First-principles data

Formula, Symmetry, Case, Functional, Remark, Result
tungsten disilicide (WSi₂), "I4/mmm, tetragonal", "isolated 1.36 nm thick (110) slab, number of atomic layers N = 6", PBEsol on rescaled r²SCAN geometries, -, density of states at the Fermi level 0.549 states/(eV atom)
silicon carbide (SiC), "P6₃mc, hexagonal", "one C atom replacing one Si atom at the (5,3)-type triple Shockley SF on (0001), 4H, Zhdanov sequence towards the Si face, q = 0", r²SCAN (VASP), -, Bader charge of C (on the site nearest the fault plane) 0.1 e; shortest C-C distance (on the site nearest the fault plane) 1.681 Å; displacement of C off its site (on the site nearest the fault plane) 0.00 Å; Bader charge of C (far from the fault) 0.1 e; shortest C-C distance (far from the fault) 1.677 Å; displacement of C off its site (far from the fault) 0.01 Å
molybdenum (Mo), "Im3̄m, cubic", "slip by 1/2[11̄1] on the (110) plane, ε⊥ = −3% (tension positive), energies as enthalpies at the resulting constant normal stress", LDA on r²SCAN geometries, not checked against measurements, unstable stacking fault energy (relaxed only along the normal) 1711 mJ/m²
amorphous SiO₂ surface bearing 4.1 OH groups per nm², -, "reaction O-H* + Ru(tmm)(CO)3 → O-Ru(CO)3(tmm·H)* (Ru(tmm)(CO)3 = tricarbonyl(trimethylenemethane)ruthenium) at a full inhibitor layer of butanoic acid (bound by nPrCOOH + OH* → C4H7O2* + H2O; 3.4 per nm²), supercell area 1.45 nm², p_gas = 10 Pa", transition-state theory on optB88-vdW//r²SCAN+rVV10, not checked against measurements; an unconfirmed saddle; one patch of a glass that a learned potential made; the slab has a lower form; with estimated vibrations, log10 of the rate constant of the reaction from the adsorbed state in s⁻¹ (250 °C) -4.7
"amorphous mixed oxide of indium, gallium and zinc in the atomic proportions 1:1:2", -, "Zn atom (bonded to 4 O; to 3 O without the defect; 3.18 Å from the defect) at an O vacancy (charge 0; the missing O was bonded to 2 Ga and 1 Zn; nearest metals Ga at 1.4 Å, Ga at 1.4 Å, Zn at 2.1 Å, In at 3.1 Å and Zn at 3.2 Å)", r²SCAN, not checked against measurements; a learned potential made the glass; with the core hole its sign may differ, initial-state Zn 1s binding-energy shift (relative to its element's mean in the defect-free film) 0.17 eV; initial-state Zn 1s binding-energy shift (relative to the same atom without the defect) -0.63 eV
dissociative ionization of gas-phase SnCl₂(OH)₂ by electron impact to give SnCl(OH)₂⁺ + Cl + 2e⁻, -, -, B2GP-PLYP-D3(BJ)//ωB97X-D3(BJ), not checked against measurements, thermochemical threshold energy at 0 K 11.88 eV
heterobilayer with HfSe₂ on top of polar CuInP₂Se₆, -, "HfSe₂(√3×√3)/polar layer(1×1), interlayer twist 30°, polar layer strained to commensurability, its Cu-free face at the interface, its dipole away from the interface", optB86b-vdW, not checked against measurements, valence band offset (HfSe2's edge minus the polar layer's) 0.287 eV; valence band edge of HfSe2 relative to the vacuum below the polar layer -5.273 eV; conduction band offset (HfSe2's edge minus the polar layer's) -0.170 eV; conduction band edge of HfSe2 relative to the vacuum below the polar layer -4.789 eV
cell of 8 TiO₂ units in the α-PbO₂ structure with 1 Ti exchanged for In and 1 O for F, -, "lowest-energy configuration found, zero stress", r²SCAN+rVV10, this method missed its lab check; these methods wrongly put other TiO2 phases below rutile; the α-PbO2-type cell's phonons weren't tested, energy relative to the rutile phase -19.9 meV per formula unit
adsorbate-free Cu(100), -, "etch step CH3Cl(g) → CH3 (on 2 Cu) + Cl (on 4 Cu) (CH3Cl breaking its C-Cl bond), surface area of 1.01 nm² per cell", r²SCAN+rVV10, not checked against measurements, adsorption energy before reaction (negative if bound) -0.52 eV; reaction energy (from the separated reactants to the product) -1.91 eV
bare ruthenium(0001), -, "tetrakis(dimethylamido)hafnium adsorbed on a full inhibitor layer of benzenethiol (bound by PhSH → C6H5* + S* + ½ H2; 1.9 per nm²), less one molecule per cell,, supercell area 1.57 nm², p_gas = 10 Pa", transition-state theory on optB88-vdW//r²SCAN+rVV10, not checked against measurements; with estimated vibrations, "log10 of the equilibrium fractional coverage by the intact molecule, ignoring reactions (250 °C) -4.1"
reaction Rh(CH2CHCH2)(CO)2(g) + 17/2 O3(g) → Rh(s) + 3 CO2(g) + 2 CO(g) + 17/2 O2(g) + 5/2 H2O(g), -, -, optB88-vdW//rev-vdW-DF2, "this method missed its lab check, putting depositions too far uphill", electronic reaction energy -28.43 eV; reaction free energy with each gas at 1 bar (200 °C) -32.67 eV; reaction free energy with each gas at 1 bar (300 °C) -33.58 eV; reaction free energy with each gas at 1 bar (400 °C) -34.46 eV
silicon (100) surface in the 2×1 reconstruction with one chlorine atom bonded to each dimer atom, -, "C atom (in C7H6O; bonded to H, O and C, and to Si of the surface) of reacted benzaldehyde (inserted into a surface Si-Si bond), θ = 0.85 nm⁻²", r²SCAN ΔSCF on r²SCAN+rVV10 geometries, "its lab check passed, but had no case like this; other products may be lower", "core-level C 1s binding energy (from the vacuum level of the adsorbate-free surface, calibrated to one measured line) 290.98 eV"
first-order saddle point on the gas-phase addition pathway from VOCl₃ + NH₃ to V(NH₂)(OH)Cl₃, -, via the spin-singlet route, ωB97X-D3(BJ), -, magnitude of the imaginary frequency 1183 cm-1; V-H distance (additional bond between the two reactants) 1.91 Å; V-H Mayer bond order (additional bond between the two reactants) 0.14; total Hirshfeld charge on the first reactant's atoms -0.08 e
bare Ge(100) in the p(2×2) buckled-dimer reconstruction, -, "reaction SiCl4 → SiCl3* + Cl*, A = 1.28 nm² per cell", optB88-vdW//r²SCAN+rVV10, not checked against measurements, reaction energy (from the separated reactants to the adsorbed products) -1.57 eV
the gas-phase ion-pair formation e⁻ + IrCp(C2Me2)(CO) → IrCp(C2Me2)⁻ + CO⁺ + e⁻, -, C2Me2: 2-butyne, PBE0-D3(BJ)//ωB97X-D3(BJ), not checked against measurements, thermochemical threshold energy at 0 K 15.32 eV
Zr₅Sb₃As, "P6₃/mcm, hexagonal", after r2SCAN structural relaxation, LAK, -, "product ρλ of resistivity and mean free path (constant mean free path, along a) 21.5 ×10⁻¹⁶ Ω m²; product ρλ of resistivity and mean free path (constant mean free path, along c) 13.6 ×10⁻¹⁶ Ω m²; product ρλ of resistivity and mean free path (constant mean free path, from the conductivity's mean over directions) 18.0 ×10⁻¹⁶ Ω m²"